compound	space group	system	functional	remark	surface energy γ [J m⁻²]
SrZnO2	Pnma	(100) surface, 11.6 Å film	DFT (r2SCAN)	doubtful: the cells may differ in a second way, such as a distortion that only some of them made, so their differences needn't come from the stated change	1.28
IrCo2Pt	R-3m, No. 166	(10-10)-oriented surface, 7.6 Å thick layer	DFT (r2SCAN)	-	2.26
MgTi3O6	R-3, No. 148	(11-20)-oriented surface, 7.7 Å thick layer	hybrid DFT (HSE06)	-	1.23
YNi4Ga2Al	R-3m, No. 166	(10-10)-oriented surface, 5.8 Å thick layer	DFT (r2SCAN)	-	1.81
Ag3Al7	C2/m, No. 12	(110)-oriented surface, 5.8 Å thick layer	HSEsol	doubtful: it includes the strain energy of another functional's geometry	0.87
CoPS	Pca2_1, No. 29	(100)-oriented surface, 10.7 Å thick layer	DFT (LDA)	doubtful: it includes the strain energy of another functional's geometry	1.66
Pt2Pd4In	C2/m, No. 12	(100)-oriented surface, 8.6 Å thick layer	WC	doubtful: it includes the strain energy of another functional's geometry	2.16
NpPd3	P63/mmc	(0001) surface, 21.3 Å film	DFT (PBEsol)	-	1.52
La2AuZnSi2	P-6m2	(11-20) surface, 10.6 Å film	r²SCAN+SOC	-	1.30
RhPdAs	P-62m, No. 189	(10-10)-oriented surface, 11.1 Å thick layer	r²SCAN+D3(BJ)	-	1.92
HfAlC2	P4/mmm, No. 123	(110)-oriented surface, 6.8 Å thick layer	r²SCAN+SOC	-	1.37
ilmenite NiTiO3	R-3	(11-20) surface, 7.5 Å film	LDA+U	not the ground state; doubtful: it includes the strain energy of another functional's geometry	1.96
SrRuSi2	P21/m	(010) surface, 8.1 Å film	PET-OMAD-S (machine-learned potential)	-	1.20
SrPdIn	P-62m, No. 189	(10-10)-oriented surface, 19.6 Å thick layer	r²SCAN+D3(BJ)-ATM	-	0.93
CaMgYZn	P4mm, No. 99	(110)-oriented surface, 12.6 Å thick layer	DFT (PBEsol)	-	0.88
Ti3Co2Al3	P-62m, No. 189	(10-10)-oriented surface, 5.8 Å thick layer	TM	doubtful: it includes the strain energy of another functional's geometry	2.84
Pt5Zn2Al	Pbam, No. 55	(100)-oriented surface, 5.4 Å thick layer	hybrid DFT (HSE06)	doubtful: it includes the strain energy of another functional's geometry	1.90
NiAu4	I4/m, No. 87	(110)-oriented surface, 8.9 Å thick layer	AM05	doubtful: it includes the strain energy of another functional's geometry	1.59
Sc6Se2S3	C2/m, No. 12	(010)-oriented surface, 5.5 Å thick layer	r²SCAN+D3(BJ)	doubtful: it includes the strain energy of another functional's geometry	1.30
TlNiO3	Pnma	(001) surface, 5.2 Å film	hybrid DFT (HSE06)	doubtful: it includes the strain energy of another functional's geometry	0.78
RbY2TlS4	P-6m2, No. 187	(11-20)-oriented surface, 10.0 Å thick layer	HISS	doubtful: it includes the strain energy of another functional's geometry	0.66
SrNiF4	Cmc2_1, No. 36	(010)-oriented surface, 7.2 Å thick layer	DFT (PBEsol)	not the ground state	0.36
Zr3Fe	Cmcm, No. 63	(100)-oriented surface, 4.9 Å thick layer	r²SCAN+rVV10	doubtful: it includes the strain energy of another functional's geometry	1.87
Rb2CaBr4	C2/m, No. 12	(100)-oriented surface, 12.2 Å thick layer	DFT (r2SCAN)	-	0.16
Zn2SnAs3	Cc, No. 9	(010)-oriented surface, 12.2 Å thick layer	DFT (LDA)	doubtful: it includes the strain energy of another functional's geometry	0.80
ZrNbNO3	P2_1, No. 4	(100)-oriented surface, 10.0 Å thick layer	OFR2	doubtful: it includes the strain energy of another functional's geometry	1.34
CrPd3Au	C2/c	(001) surface, 9.0 Å film	hybrid DFT (HSE06)	not the ground state; doubtful: it includes the strain energy of another functional's geometry	1.16
Zr3SiN	Cmcm, No. 63	(100)-oriented surface, 5.1 Å thick layer	PET-MAD-S 1.6 (machine-learned potential)	-	2.37
CoNiCu3Al5	P4mm	(110) surface, 8.2 Å film	r²SCAN+rVV10	-	1.70
RuCoCuAl	F-43m, No. 216	(110)-oriented surface, 8.2 Å thick layer	MACE-MPA-0 (machine-learned potential)	-	1.76
SrPdSb	I4_1md, No. 109	(100)-oriented surface, 11.2 Å thick layer	r²SCAN+SOC	doubtful: it includes the strain energy of another functional's geometry	0.93
BaSrPt	P3m1, No. 156	(11-20)-oriented surface, 4.4 Å thick layer	DFT (r2SCAN)	-	0.53